An O atom (bonded to 1 In and 2 Ga; 3.25 Å from the defect) (the higher in coupling of 2 such) at an O vacancy (charge +2; the missing O was bonded to 2 In and 1 Ga; nearest metals Ga at 2.0 Å, In at 2.0 Å, In at 2.9 Å, In at 3.4 Å and Ga at 3.5 Å) in amorphous mixed oxide of indium, gallium and zinc in the atomic proportions 1:2:1 was studied in HSE06 on r2SCAN geometries (remark: such values missed their lab check; a learned potential made the glass; includes a lasting rearrangement of the glass), where its ¹⁷O QCC (C_Q) equals 6.38 MHz.
Within r2SCAN, an O atom (bonded to 3 In; 2.86 Å from the defect) at interstitial H (charge -1; as a hydroxyl; nearest metals In at 2.6 Å, In at 2.7 Å, In at 2.8 Å, In at 2.8 Å and In at 3.1 Å) in In₂O₃ in the amorphous phase (remark: such values missed their lab check; a learned potential made the glass; it may ionize in a larger cell; metals trap two of the electrons, and in HSE06 such forms are almost never as stable as charge +1; includes a lasting rearrangement of the glass) is found to have a ¹⁷O QCC (C_Q) of 6.06 MHz and an asymmetry parameter η of the electric field gradient tensor of 0.30.
Within LAK on r2SCAN geometries, an O atom (bonded to 2 In, 1 Ga and 1 Zn at 1.91 to 2.35 Å) in amorphous InGaZnO4 (cooled at 3 K/ps) (defect-free, quenched sample 8) (remark: such values missed their lab check; a learned potential made the glass) is found to have a ¹⁷O QCC (C_Q) of -2.72 MHz.
An O atom (bonded to 3 Ga; 3.60 Å from the defect) at an O vacancy (charge 0; the missing O was bonded to 3 Ga; nearest metals Ga at 1.3 Å, Ga at 1.8 Å, Ga at 1.9 Å, Ga at 3.2 Å and Ga at 3.4 Å) in amorphous Ga2O3 was studied in r2SCAN (remark: such values missed their lab check; a learned potential made the glass; includes a lasting rearrangement of the glass), where its ¹⁷O QCC (C_Q) equals 5.93 MHz and its asymmetry parameter η of the electric field gradient tensor equals 0.28.
Within r2SCAN, an O atom (neighbours Ga at 1.89 Å (which has 5 O), In at 2.03 Å (4 O), In at 2.17 Å (5 O); 2.61 Å from the defect) at an O vacancy (charge +2; the missing O was bonded to 4 In; nearest metals In at 2.4 Å, Ga at 2.4 Å, In at 2.6 Å, In at 2.7 Å and In at 2.7 Å) in amorphous mixed oxide of indium, gallium and zinc in the atomic proportions 3:1:1 (remark: such values missed their lab check; a learned potential made the glass; the structure isn't a minimum in HSE06) is found to have a ¹⁷O QCC (C_Q) of 6.39 MHz and an asymmetry parameter η of the electric field gradient tensor of 0.36.
Within LAK on r2SCAN geometries, an O atom (bonded to 1 In, 2 Ga and 1 Zn; 3.11 Å from the defect) at an O vacancy (charge +2; the missing O was bonded to 2 In and 1 Ga; nearest metals In at 2.2 Å, In at 2.5 Å, Ga at 3.0 Å, Ga at 3.1 Å and In at 3.3 Å) in amorphous mixed oxide of indium, gallium and zinc in the atomic proportions 3:1:2 (remark: such values missed their lab check; a learned potential made the glass; includes a lasting rearrangement of the glass) is found to have a ¹⁷O QCC (C_Q) of -3.67 MHz.
Within r2SCAN, an O atom (bonded to 2 Ga and 1 Zn; 3.00 Å from the defect) at an O vacancy (charge +2; the missing O was bonded to 2 Ga and 2 Zn; nearest metals Ga at 1.8 Å, Zn at 2.3 Å, Zn at 2.6 Å, Ga at 2.6 Å and Zn at 3.0 Å) in a-GaZnO (Ga:Zn = 2:1) (remark: such values missed their lab check; a learned potential made the glass; includes a lasting rearrangement of the glass) is found to have a ¹⁷O QCC (C_Q) of 5.33 MHz and an asymmetry parameter η of the electric field gradient tensor of 0.10.
An O atom (bonded to 2 In and 1 Ga; 3.49 Å from the defect) at interstitial H (charge -1; as H on metal; nearest metals Zn at 1.5 Å, In at 2.0 Å, In at 3.3 Å, Zn at 3.6 Å and In at 3.7 Å) in amorphous mixed oxide of indium, gallium and zinc in the atomic proportions 1:1:2 was studied in HSE06 on r2SCAN geometries (remark: such values missed their lab check; a learned potential made the glass; usually not the lowest form at this charge; includes a lasting rearrangement of the glass), where its ¹⁷O QCC (C_Q) equals 5.57 MHz.
An O atom (bonded to 2 In and 1 Zn; to 2 In and 2 Zn without the defect; 2.13 Å from the defect) at an O vacancy (charge +2; the missing O was bonded to 1 In and 3 Zn; nearest metals In at 1.6 Å, Zn at 2.5 Å, Zn at 2.5 Å, Zn at 2.7 Å and Ga at 3.0 Å) in amorphous mixed oxide of indium, gallium and zinc in the atomic proportions 1:1:4 was studied in r2SCAN (remark: such values missed their lab check; a learned potential made the glass; the sign means little, as η is near 1), where its ¹⁷O QCC (C_Q) equals 6.49 MHz and its asymmetry parameter η of the electric field gradient tensor equals 0.94.
An O atom (bonded to 3 In and 1 Zn; 3.72 Å from the defect) at interstitial H (charge +1; as a hydroxyl; nearest metals Zn at 2.6 Å, In at 2.6 Å, In at 2.6 Å, Zn at 3.0 Å and Ga at 3.0 Å) in amorphous mixed oxide of indium, gallium and zinc in the atomic proportions 2:1:1 was studied in r2SCAN (remark: such values missed their lab check; a learned potential made the glass), where its ¹⁷O QCC (C_Q) equals 1.73 MHz and its asymmetry parameter η of the electric field gradient tensor equals 0.83.
Within LAK on r2SCAN geometries, an O atom (bonded to 2 In and 1 Ga; 2.75 Å from the defect) at interstitial H (charge -1; as a hydroxyl; nearest metals Ga at 2.4 Å, In at 2.4 Å, Zn at 2.6 Å, In at 2.8 Å and In at 3.1 Å) in amorphous In-Ga-Zn oxide (In:Ga:Zn = 10:1:1) (remark: such values missed their lab check; a learned potential made the glass; metals trap two of the electrons, and in HSE06 such forms are almost never as stable as charge +1; includes a lasting rearrangement of the glass) is found to have a ¹⁷O QCC (C_Q) of 5.05 MHz.
An O atom (bonded to 1 In and 2 Zn; to 1 In and 3 Zn without the defect; 2.35 Å from the defect) at interstitial H (charge -1; as a hydroxyl; nearest metals In at 2.6 Å, In at 2.7 Å, In at 2.7 Å, Zn at 2.9 Å and Zn at 3.1 Å) in amorphous In-Zn oxide (In:Zn = 1:1) was studied in r2SCAN (remark: such values missed their lab check; a learned potential made the glass; metals trap two of the electrons, and in HSE06 such forms are almost never as stable as charge +1; includes a lasting rearrangement of the glass), where its ¹⁷O QCC (C_Q) equals -4.27 MHz and its asymmetry parameter η of the electric field gradient tensor equals 0.81.
Within r2SCAN, an O atom (bonded to 1 In, 1 Ga and 1 Zn; 3.11 Å from the defect) at an O vacancy (charge 0; the missing O was bonded to 2 In and 2 Zn; nearest metals Zn at 1.8 Å, In at 1.9 Å, Zn at 2.2 Å, In at 2.5 Å and In at 2.9 Å) in amorphous mixed oxide of indium, gallium and zinc in the atomic proportions 2:1:2 (remark: such values missed their lab check; a learned potential made the glass; it may ionize in a larger cell) is found to have a ¹⁷O QCC (C_Q) of -4.33 MHz and an asymmetry parameter η of the electric field gradient tensor of 0.61.
An O atom (bonded to 2 Ga and 1 Zn; 2.87 Å from the defect) at interstitial H (charge -1; as H on metal; nearest metals Ga at 1.6 Å, In at 2.5 Å, Zn at 3.3 Å, Zn at 3.3 Å and In at 3.3 Å) in amorphous mixed oxide of indium, gallium and zinc in the atomic proportions 2:2:1 was studied in r2SCAN (remark: such values missed their lab check; a learned potential made the glass; usually not the lowest form at this charge), where its ¹⁷O QCC (C_Q) equals -3.60 MHz and its asymmetry parameter η of the electric field gradient tensor equals 0.71.
Within r2SCAN, an O atom (bonded to 2 In and 1 Ga; 2.77 Å from the defect) at interstitial H (charge -1; as H on metal; nearest metals In at 1.9 Å, In at 2.0 Å, Zn at 2.8 Å, In at 2.9 Å and Ga at 3.2 Å) in amorphous mixed oxide of indium, gallium and zinc in the atomic proportions 1:4:1 (remark: such values missed their lab check; a learned potential made the glass; usually not the lowest form at this charge) is found to have a ¹⁷O QCC (C_Q) of 4.25 MHz and an asymmetry parameter η of the electric field gradient tensor of 0.89.
An O atom (bonded to 1 In and 3 Zn; to 4 Zn without the defect; 3.87 Å from the defect) at interstitial H (charge -1; as a hydroxyl; nearest metals In at 2.3 Å, Zn at 2.4 Å, Zn at 2.5 Å, Zn at 2.5 Å and Zn at 2.6 Å) in amorphous In-Zn oxide (In:Zn = 1:5) was studied in HSE06 on r2SCAN geometries (remark: such values missed their lab check; a learned potential made the glass; metals trap two of the electrons, and in HSE06 such forms are almost never as stable as charge +1), where its ¹⁷O QCC (C_Q) equals -1.84 MHz.